DFT results

When ordered Sn₀.₇₅Si₀.₂₅O₂ [P4̄m2] is calculated with PBEsol (remark: doubtful: the cell and its end members may not have kept one structure), the energy of mixing from SiO2 and SnO2 in the Fd-3m structure is 24.60 meV/atom.